Simulation summary

Mo2W in Fmmm, No. 69 by GGA-PBE → density of states within about 0.2 eV of the Fermi level 0.538 states/eV per atom, mean Fermi velocity 7.772 10⁵ m/s
B20 RhGe by SCAN (remark: doubtful) → density of states within about 0.2 eV of the Fermi level 0.180 states/eV per atom
CuS in P42/mmc, at 5 GPa by GGA-PBE → density of states within about 0.2 eV of the Fermi level 0.380 states/eV per atom, mean Fermi velocity 6.361 10⁵ m/s
AlTiSm2O6 in P4/mmm, No. 123, at 4.5 GPa by GGA-PBE → density of states within about 0.2 eV of the Fermi level 1.472 states/eV per atom, spin polarisation near the Fermi level 98.76 %, largest spin moment on one atom 5.297 μB
CoIr2Ru3 in P-3m1, No. 164, +0.75% uniaxial strain along [0001] by GGA-PBE → density of states within about 0.2 eV of the Fermi level 1.063 states/eV per atom, spin polarisation near the Fermi level -8.54 %, largest spin moment on one atom 1.321 μB
SnSSe, isolated sheet, on the lattice of WSSe by GGA-PBEsol → density of states within about 0.2 eV of the Fermi level 0.543 states/eV per atom
MoSiC2 in P3m1, No. 156 by GGA-PBEsol → density of states within about 0.2 eV of the Fermi level 0.435 states/eV per atom
Ni3CoGeSi3 in Pm, No. 6, on the lattice of CoPt3GeSi3 by GGA-PBE → density of states within about 0.2 eV of the Fermi level 0.410 states/eV per atom